Calculated properties

r2SCAN+rVV10 predicts that Na2ThIn2Pb3 (Imm2) has an enthalpy of formation of -0.28 eV atom⁻¹.
DFT (r2SCAN) predicts that W6O17 (P2/m) has an enthalpy of formation of -2.30 eV atom⁻¹.
r2SCAN+D4 gives Yb(OH)2 (P-3m1) an enthalpy of formation of -1.97 eV atom⁻¹.
DFT (r2SCAN) predicts that chalcopyrite MgGeAs2 has an enthalpy of formation of -0.36 eV atom⁻¹.
DFT (r2SCAN) predicts that MoSi (P2_13) has an enthalpy of formation of -0.32 eV atom⁻¹.
Experiment gives HgTe (F-43m) a formation enthalpy of -33.9 kJ/mol (298 K). optB86b-vdW predicts that cinnabar-type HgTe has an enthalpy of formation of -0.07 eV atom⁻¹.
r2SCAN+rVV10 predicts that SrAu2O4 (P42/mmc) has an enthalpy of formation of -1.15 eV atom⁻¹.
r2SCAN+rVV10 predicts that Rb3LuF6 (Ia-3) has an enthalpy of formation of -3.53 eV atom⁻¹.
DFT (r2SCAN) gives YCu2Al5 (Immm) an enthalpy of formation of -0.38 eV atom⁻¹.
r2SCAN+rVV10 gives Pb2CdS3 (Pnma) an enthalpy of formation of -0.65 eV atom⁻¹.
DFT (r2SCAN) predicts that Ca47Sc2Al17 (P1) has an enthalpy of formation of -0.14 eV atom⁻¹.
HSEsol gives LiMg26Se26At (F-43m) an enthalpy of formation of -1.37 eV atom⁻¹.